Calculated properties

Formula; Space group; Case; Theory; Result
Tb3Mg2B4; P-3m1; -; r2SCAN+rVV10; "D_calc 6.25 g/cm3; formation energy with respect to competing phases 37 meV per atom; density of states at the Fermi level 0.57 per eV per atom"
AlS₆SbSc₂; R-3, No. 148; -; r2SCAN+rVV10; formation enthalpy -1.42 eV per atom
tistarite (dititanium trioxide); -; -; HSEsol; "largest atomic magnetic moment 0.51 μ_B; saturation magnetisation μ_0M_s 0.00 T"
Be4HgPo4Te; I-4; interstitial H; the study of a defect (r2SCAN, against HSE06's band edges); defect formation energy for a midgap Fermi level, minimized over the allowed atomic chemical potentials 1.31 eV
Mn₄S₅Sr; R-3m, No. 166; -; HSE06; calculated smallest direct gap 2.97 eV
LiPdCuSn; F-43m; -; r2SCAN+rVV10; net magnetic moment μ 0.00 μ_B/atom
AlCa₂GaO₅; Pnma, No. 62; (130) surface; r2SCAN; IP 5.67 eV
Ra2CePtO6; P63/mmc; -; r2SCAN+U; atomic volume 16.2 Å³ per atom
N₄Sc₄Ti; I4/m, No. 87; -; r2SCAN; formation enthalpy -1.88 eV per atom
CaSe₂Zn; P3m1, No. 156; -; r2SCAN+rVV10; net magnetic moment μ 0.00 μ_B/atom
Al₉Mn₃Sc₂; Cmcm, No. 63; -; r2SCAN; net magnetic moment μ 0.54 μ_B/atom
CuGeAsSe; R3m; -; HSE06; calculated bandgap 0.00 eV
Ni34Zn12N11; P4/mmm; -; r2SCAN; "D_calc 8.02 g/cm3; formation energy with respect to competing phases 46 meV per atom; cohesive energy 4.14 eV per atom; density of states at the Fermi level 0.67 per eV per atom"
AsCa₁₂Ga₁₁N₃₆Si₁₂; P1, No. 1; point defect B_Si; the study of a defect (r2SCAN, against HSE06's band edges); dopant defect formation energy with E_F at the centre of the gap 0.67 eV
GeMn₄Sb; P4mm, No. 99; (001) surface; r2SCAN; specific surface energy 0.71 J/m²
Co₇Cu₂FeTe₂; P-3m1, No. 164; -; r2SCAN; atomic volume 15.1 Å³ per atom